formula, space group, functional, maximum Drude plasma frequency [eV], ratio of the highest to the intermediate plasma energy ħω_p
Dy4ScS7, C2/m, r²SCAN+rVV10, 3.36, 2.2